PtPb4 (space group P4/nbm), DFT-r2SCAN optimised crystal structure by HSE06 + Boltzmann transport with a constant mean free path (remark: the same calculation in r2SCAN missed its lab check; the mean Hall coefficient's sign depends on the scattering that is assumed) -> ordinary weak-field Hall coefficient at 295 K (negative if electron-like) (field along a) -2.50 ×10⁻¹⁰ m³/C, ordinary weak-field Hall coefficient at 295 K (negative if electron-like) (field along c) -4.67 ×10⁻¹⁰ m³/C, ordinary weak-field Hall coefficient at 295 K (negative if electron-like) (averaged over directions) -3.22 ×10⁻¹⁰ m³/C
LaNiIn (space group P-62m), DFT-r2SCAN optimised crystal structure by LAK + Boltzmann transport with a constant mean free path (remark: the same calculation in r2SCAN missed its lab check; so anisotropic that a polycrystal's value can lie far from the mean) -> ordinary weak-field Hall coefficient at 295 K (negative if electron-like) (field along a) 1.62 ×10⁻¹⁰ m³/C, ordinary weak-field Hall coefficient at 295 K (negative if electron-like) (field along c) 5.23 ×10⁻¹⁰ m³/C, ordinary weak-field Hall coefficient at 295 K (negative if electron-like) (averaged over directions) 2.83 ×10⁻¹⁰ m³/C